[DFT (r2SCAN)] ZrTi3Pt4Si4 [Pm], neutral Ti vacancy (site 1 of 3), 24-atom cell, from the pure elements: E_form = 3.05 eV
[DFT (PBEsol)] CoPt4 [I4/m]: density of states within about 0.2 eV of the Fermi energy = 1.344 states/eV per atom, DOS spin polarization near E_F = -17.96 %, Hill shear modulus = 96.35 GPa, VRH-averaged elastic modulus E = 258.3 GPa, elastic stiffness constant C11 = 378.9 GPa, elastic stiffness constant C12 = 200.9 GPa